InAsO2 (space group R-3m, rhombohedral) was studied in RPA@r2SCAN, where its formation energy equals -1.2 eV per atom.
Within DFT-r2SCAN, the lithium indium sulfide LiInS2 (space group I4/mcm, tetragonal) is found to have a formation energy of -0.9 eV per atom.
TiIrCuAl6 intermetallic (space group P4mm, tetragonal) was studied in DFT (LDA) (remark: doubtful: it includes the strain energy of another functional's geometry), where its formation energy equals -0.2 eV per atom.
Within DFT-PBEsol, SrIn5 intermetallic (space group F-43m, cubic) is found to have a formation energy of -0.2 eV per atom.
W2CrMo3 intermetallic (space group Amm2, orthorhombic) was studied in PET-OMat-S (machine-learned potential), where its formation energy equals 0.0 eV per atom.
Within MACE-MPA-0 (machine-learned potential), CuRuCo4Ni4 (space group P2/m) is found to have a formation energy of 0.1 eV per atom.
Within rVV10, NbV2S6 (space group R-3) is found to have a formation energy of -1.0 eV per atom.
Within DFT-PBEsol, the hafnium iridium silicide HfIr2Si2 (space group I4/mmm, tetragonal) is found to have a formation energy of -0.9 eV per atom.
the lanthanum yttrium oxide La4Y2O9 (space group P-3m1, trigonal) was studied in DFT (LDA) (remark: doubtful: it includes the strain energy of another functional's geometry), where its formation energy equals -3.8 eV per atom.
Within BEEF-vdW, the beryllium zinc sulfide BeZn4S5 (space group I-4m2, tetragonal) is found to have a formation energy of -0.9 eV per atom.
Within PET-OMat-S (machine-learned potential), VPdNi intermetallic (space group P-6m2, hexagonal) is found to have a formation energy of -0.1 eV per atom.
the lanthanum aluminum oxide La3AlO (space group Pm-3m, cubic) was studied in DFT-PBEsol, where its formation energy equals -1.4 eV per atom.
Within DFT-r2SCAN, Zn3S2Se (space group Immm, orthorhombic) is found to have a formation energy of -0.6 eV per atom.
MgZrPtAg intermetallic (space group F-43m, cubic) was studied in DFT (LDA), where its formation energy equals -0.6 eV per atom.
Within DFT (LDA), the radium tin oxide RaSnO3 (space group Pm-3m, cubic) is found to have a formation energy of -2.6 eV per atom.
In experiments on MgSiO3 (enstatite, Pbca), the formation enthalpy is -1549 kJ/mol, or -3.2109 eV/atom (298 K). Within RPA@r2SCAN, MgSiO3 (space group Pm-3m) is found to have a formation energy of -2.7 eV per atom.
HfNbSi2As2 (space group P4mm, tetragonal) was studied in r2SCAN+SOC, where its formation energy equals -0.7 eV per atom.
Within DFT-PBEsol, WTaTiC3 (space group P-6) is found to have a formation energy of -0.2 eV per atom.
Within PET-OMAD-S (machine-learned potential), HfTa2C2 (space group Immm) is found to have a formation energy of -0.8 eV per atom.
LaZnSbN (space group R3m, rhombohedral) was studied in DFT-PBEsol, where its formation energy equals -0.7 eV per atom.
the scandium indium telluride ScInTe2 (space group P6_3/mmc, hexagonal) was studied in MACE-MPA-0 (machine-learned potential), where its formation energy equals -0.9 eV per atom.
Within r2SCAN+SOC, Ta2NbWAg2 intermetallic (space group Cmmm, orthorhombic) is found to have a formation energy of 0.3 eV per atom.
Nb11Cu intermetallic (space group Immm, orthorhombic) was studied in DFT-HSE06, where its formation energy equals 0.1 eV per atom.
the indium gallium arsenide In3Ga4As7 (space group R3m, rhombohedral) was studied in DFT (LDA) (remark: doubtful: it includes the strain energy of another functional's geometry), where its formation energy equals -0.2 eV per atom.
Within DFT-r2SCAN, In2Ga2NAs3 (space group Cm, monoclinic) is found to have a formation energy of -0.3 eV per atom.
Within DFT (LDA), NaAgLiSb (space group P63mc) is found to have a formation energy of -0.4 eV per atom.
Ag2AlAsS4 (space group P1, triclinic) was studied in DFT (LDA) (remark: doubtful: it includes the strain energy of another functional's geometry), where its formation energy equals -0.4 eV per atom.
Within DFT-HSE06, InSbNAs (space group R3m, rhombohedral) (remark: doubtful: it includes the strain energy of another functional's geometry) is found to have a formation energy of 0.5 eV per atom.
the hafnium tungsten selenide HfWSe4 (space group C2/m, monoclinic) was studied in r2SCAN+rVV10, where its formation energy equals -0.9 eV per atom.
Cs2SeN2 (space group R-3m, rhombohedral) was studied in SCAN, where its formation energy equals -0.8 eV per atom.
Within r2SCAN+SOC, the actinium aluminum telluride AcAlTe2 (space group P2_1/m, monoclinic) is found to have a formation energy of -1.2 eV per atom.
the cadmium magnesium sulfide Cd2MgS3 (space group P6_3mc, hexagonal) was studied in WC (remark: doubtful: it includes the strain energy of another functional's geometry), where its formation energy equals -0.9 eV per atom.